a-Ti0.50Si0.50/Si (wide contact sample 5, dopant: P_Si, plane 4, site 6, NN: 4 Si) by r²SCAN → volume added by the dopant -2.28 Å³, energy left once the dopant is taken out 0.0034 eV, volume change left once the dopant is taken out, in size 0.25 Å³
As for Ge in plane 1 (site 2, with 2 Ge and 2 Si as neighbours) at a contact of amorphous Ti0.50(Si,Ge)0.50 on Si0.5Ge0.5, sample 7 by r²SCAN → volume added by the dopant 0.715 Å³, energy left once the dopant is taken out 5e-05 eV, volume change left once the dopant is taken out, in size 0.14 Å³
Sn-for-Si substitution at plane 4, site 1 (4-fold coordinated by Si) in a-Hf0.50Si0.50-on-Si contact sample 2 by r²SCAN → volume added by the dopant 9.16 Å³, energy left once the dopant is taken out 0.0011 eV, volume change left once the dopant is taken out, in size 0.021 Å³
S substituting for Ge in plane 5 (site 8, 1 Ge and 3 Si neighbors) at the a-Ti0.50(Si,Ge)0.50/Si0.5Ge0.5 interface, wide sample 3 by r²SCAN → volume added by the dopant 2.62 Å³, energy left once the dopant is taken out 0.00054 eV, volume change left once the dopant is taken out, in size 0.17 Å³
boron replacing silicon at site 2 (surrounded by 1 Zr and 3 Si) in atomic plane 1 of sample 3 of an amorphous Zr0.50Si0.50 contact on silicon by r²SCAN → volume added by the dopant -14.9 Å³, energy left once the dopant is taken out -3e-05 eV, volume change left once the dopant is taken out, in size 0.059 Å³
substitutional Al on Si site 1 (1 Ge and 3 Si neighbours) in plane 3 of the a-Ti0.50(Si,Ge)0.50/Si0.5Ge0.5 contact (wide sample 3) by r²SCAN → volume added by the dopant 1.75 Å³, energy left once the dopant is taken out 0.00050 eV, volume change left once the dopant is taken out, in size 0.091 Å³
As-for-Si substitution at plane 3, site 1 (4-fold coordinated by Si) in a-Pt0.50Si0.50-on-Si contact sample 3 by r²SCAN → volume added by the dopant 1.89 Å³, energy left once the dopant is taken out 0.0011 eV, volume change left once the dopant is taken out, in size 0.10 Å³
Ga for Si in plane 1 (site 3, with 2 Ti and 3 Si as neighbours) at a contact of amorphous Ti0.50Si0.50 on Si, sample 15 by r²SCAN → volume added by the dopant 0.352 Å³, energy left once the dopant is taken out -0.00015 eV, volume change left once the dopant is taken out, in size 0.086 Å³